DFT results

Task: estimate the HSE06 hybrid DFT result for Ga6AlN2As5 (Cm) (-1.2% uniaxial strain along [010]).
Answer: longest distance from Ga to its first shell of neighbours 2.444 Å and mean transverse strain 0.291 %

Q: What does r2SCAN meta-GGA give for Ir2Ga5 (C2/c) (-2% uniaxial strain along [010])?
A: The longest distance from Ga to its first shell of neighbours is 3.048 Å and the mean transverse strain is 0.500 %.

Task: estimate the DFT (PBEsol) result for monoclinic In2GaAs3 (C2/m) (+2% biaxial strain in the (001) plane).
Answer: longest distance from Ga to its first shell of neighbours 3.274 Å and strain normal to the (001) plane -1.110 %

Task: estimate the r2SCAN meta-GGA result for CdGa3 (Cmmm).
Answer: longest distance from Ga to its first shell of neighbours 3.152 Å